Calculated properties

When P_Se (site 1 of 4) in 4H-niobium diselenide in P-6m2, no. 187 (1 out of 24) is calculated with r2SCAN+D3(BJ), the N(E) within ~0.4 eV of EF is 0.710 states/eV per atom.
When SrIrNi in Imma, no. 74 is calculated with HSE, the N(E) within ~0.4 eV of EF is 0.474 states/eV per atom.
We ran HSE12s on V3P in I-4, no. 82 and found that its N(E) within ~0.4 eV of EF is 0.515 states/eV per atom.
When Ag_i⁰ in Ag4GaSn in C2/m, no. 12 (24-atom simulation cell) is calculated with r²SCAN, the N(E) within ~0.4 eV of EF is 0.271 states/eV per atom.
We ran GGA-PBEsol on MnAu14Ge in Amm2 and found that its N(E) within ~0.4 eV of EF is 0.377 states/eV per atom, its spin polarization around the Fermi energy is -11.19 % and its maximum local spin moment is 4.029 μB.
When TaNb3N4 in Imm2, no. 44 is calculated with r²SCAN, the N(E) within ~0.4 eV of EF is 0.109 states/eV per atom.
We ran GGA-PBEsol on V_O⁰ (site 4 of 6) in CuGaSn3O8 in Cm, no. 8 (26-atom simulation cell) and found that its N(E) within ~0.4 eV of EF is 0.271 states/eV per atom.
When a neutral Ir-on-Nb antisite in NbFeIrAl in F-43m (32-atom cell) is calculated with DFT-LDA, the N(E) within ~0.4 eV of EF is 0.606 states/eV per atom, the spin polarization around the Fermi energy is 39.47 %, the total spin moment per cell is 7.795 μB and the maximum local spin moment is 1.531 μB.
When Cu_Ir⁰ (next to 4 Cu and 8 Ir) in Ir3Cu in C2/m, no. 12 (36-atom simulation cell) is calculated with r²SCAN, the N(E) within ~0.4 eV of EF is 0.889 states/eV per atom.
When Mo_Fe in Zr2Nb3Fe in R-3m, no. 166 (1 out of 4) is calculated with r2SCAN+rVV10, the N(E) within ~0.4 eV of EF is 0.933 states/eV per atom.
When In substituting for Pd in CaPt3PdB in P6/mmm (1 in 6) is calculated with HSE, the N(E) within ~0.4 eV of EF is 0.271 states/eV per atom.
We ran DFT-LDA on MoAl4 in Cm, no. 8 and found that its N(E) within ~0.4 eV of EF is 0.374 states/eV per atom.
When Ta_Nb in a sheet of NbTe3 (1 out of 8) is calculated with r²SCAN, the N(E) within ~0.4 eV of EF is 0.413 states/eV per atom.
When VTa2NbC4 in R-3m, no. 166 is calculated with HISS, the N(E) within ~0.4 eV of EF is 0.284 states/eV per atom.
We ran GGA-PBEsol on Fe2Co2PtNi in P3m1, no. 156 and found that its N(E) within ~0.4 eV of EF is 0.810 states/eV per atom, its spin polarization around the Fermi energy is -23.39 % and its maximum local spin moment is 2.766 μB.
We ran r²SCAN on Ru3Rh3Co in R3m, no. 160 and found that its N(E) within ~0.4 eV of EF is 1.094 states/eV per atom, its spin polarization around the Fermi energy is -10.31 % and its maximum local spin moment is 2.162 μB.